When a vacuum-separated ZrO₂ (001) slab containing 6 cation planes and constructed from the non-centrosymmetric orthorhombic structure (space group Pca2_1) (polar axis along c, 1×2 supercell, positive face with 2 added OH⁻ and negative face with 2 added H⁺, 1 substitutional Al on Zr and 1 substitutional F on O per 53 Å² cell, dopants in the outermost cation plane on the negative side) is calculated with LDA on r²SCAN+rVV10 geometries (remark: not checked against measurements; sensitive to the arrangement of H), the doping-induced change in the vacuum level difference (positive polar surface minus negative polar surface) is -0.98 eV. We ran r²SCAN+rVV10 on a freestanding (101)-oriented tetragonal Hf₀.₅Zr₀.₅O₂ (P42/nmc) thin film with a thickness of 6 cation layers (indexed on a 3.6 × 3.6 × 5.2 Å cell, Hf and Zr in alternate planes, 1×2 cell, bare, doped with 2 La for Hf and 1 O vacancy per 90 Å² cell, dopants in the middle layers) (remark: not checked against measurements; the doped film is only metastable; its sign can depend on which middle layer the dopants took) and found that its Δ(ΔE_vac) on doping (higher minus lower vacuum-level face of the undoped film) is 0.00 eV.